DFT results

Compound & Space group & Case & Method & Result & experiment \\
\hline
V$_3$Ca$_2$O$_8$ & C2/m & - & DFT-HSE06 & calculated E$_{gap}$ 2.45 eV & - \\
(111) VTi$_4$Si$_3$ surface & I4/mcm & - & DFT-r2SCAN & surface energy σ 2.33 J/m^2 & - \\
Co2P & P-6 & - & DFT-r2SCAN & ΔE$_f$ -0.40 eV/atom & Co2P (Pnma): formation enthalpy -45 kcal/mol (298 K) \\
(010) Cd$_8$HgMg$_{15}$Te$_8$Se$_{16}$ surface & P1 & - & DFT-r2SCAN & surface energy σ 0.32 J/m^2 & - \\
Cu$_3$Sc & Pm-3m & - & DFT-r2SCAN & ΔE$_f$ -0.02 eV/atom & - \\
HfTe$_7$Se$_8$O$_{32}$ & P1 & - & r2SCANh & magnetic moment 0.00 μ_B/atom & - \\
(201) Cu$_5$Pd$_2$ surface & C2/c & - & DFT-r2SCAN & electron work function 4.85 eV & - \\
Sc$_5$GeS$_5$ & C2/m & - & r2SCAN+rVV10 & bulk modulus B$_0$ 86 GPa & - \\
CuLa$_2$Sb$_4$ & P-4m2 & - & DFT-r2SCAN & ρ$_{calc}$ 7.01 g/cc; formation energy with respect to competing phases 7 meV/atom; energy of cohesion 4.05 eV/atom; DOS at E$_F$ 0.36 per eV per atom & - \\
Bi$_2$AlTi$_4$ & I4/mcm & - & DFT-PBEsol & magnetic moment 0.00 μ_B/atom & - \\
Cd$_2$Ni$_6$CN & P4/mmm & - & DFT-r2SCAN & ρ$_{calc}$ 8.98 g/cc; formation energy with respect to competing phases 9 meV/atom; energy of cohesion 4.29 eV/atom; DOS at E$_F$ 0.53 per eV per atom & - \\
(201) Fe$_5$Ti surface & Cmmm & - & DFT-r2SCAN & surface energy σ 2.46 J/m^2 & - \\
PdCuSe$_2$ & C2/m & - & DFT-r2SCAN & bulk modulus B$_0$ 57 GPa & - \\
Pt$_3$Pd$_5$ & R-3m & - & DFT-r2SCAN & bulk modulus B$_0$ 214 GPa & - \\
(111) Cr3Si-type OsMo$_3$ surface & - & - & r2SCAN+rVV10 & surface energy σ 3.62 J/m^2 & - \\
In7Ga24BN32 & P-43m & (110) surface & DFT-r2SCAN & surface energy σ 1.70 J/m^2 & - \\
(10-10) ordered MgTe$_{0.8}$Se$_{0.2}$ surface & P3m1 & - & DD-RSH-CAM, as a correction to r2SCAN+rVV10 & ionization energy (IE) calculated with the DD-RSH-CAM hybrid functional 6.67 eV; electron affinity (EA) from the DD-RSH-CAM hybrid functional 3.29 eV & - \\
Ta3TeI4Br3 & P3m1 & - & HSE06+D3 & calculated direct gap E$_g$^dir 1.46 eV; calculated energy gap including spin-orbit interaction 1.37 eV; ρ$_{calc}$ 7.62 g/cc; formation energy with respect to competing phases -8 meV/atom & - \\
IrLa$_6$O$_{12}$ & R-3 & - & DFT-HSE06 & calculated E$_{gap}$ 2.27 eV & - \\
V$_5$SiC$_2$ & Immm & - & DFT-r2SCAN & volume per atom 11.1 A^3/atom & - \\
AlZr$_4$C$_3$ & P6$_3$/mmc & - & DFT (LDA) & bulk modulus B$_0$ 172 GPa & - \\
KLiSe & P4/nmm & - & r2SCAN+rVV10 & bulk modulus B$_0$ 28 GPa & - \\
Ga$_4$GeSb$_2$Se & I-42m & - & DFT-r2SCAN & volume per atom 26.4 A^3/atom & - \\
TiAg$_3$NaTe$_4$ & P-43m & - & r2SCAN+rVV10 & shear modulus G 4.3 GPa; Young's modulus 12.5 GPa & - \\
Pd$_4$La$_3$ & R-3 & - & DFT-r2SCAN & ρ$_{calc}$ 8.51 g/cc; formation energy with respect to competing phases 8 meV/atom; energy of cohesion 4.88 eV/atom; DOS at E$_F$ 0.60 per eV per atom & - \\
(10-17) La$_2$C surface & R-3m & - & DFT-r2SCAN & electron work function 2.39 eV & - \\
(111) cubic rubidium hexabromostannate surface & - & - & r2SCAN+rVV10 & ΔE$_{ads}$(CO) with the XC functional of this run -0.204 eV; adsorbate bond length d(CO) 1.125 Å & - \\
InGa7N8 & F-43m & - & DFT-HSE06 & calculated E$_{gap}$ 2.49 eV & - \\
(111) FeLi$_3$O$_3$ surface & Pnma & - & r2SCAN+U & surface energy σ 1.07 J/m^2 & - \\
In$_2$Zn$_2$Se$_5$ & R3m & - & DFT-HSE06 & calculated E$_{gap}$ 0.54 eV & - \\
SnAg$_2$BaS$_4$ & I-42m & - & r2SCAN+rVV10 & ΔE$_f$ -0.93 eV/atom & - \\
Ba5Ta4O15 & P-3m1 & - & the study of doping limits (r2SCAN, against HSE06's band edges) & n-type doping limit below the conduction band minimum 0.07 eV; Fermi-level limit for hole doping, measured upward from the top of the valence band 1.29 eV & - \\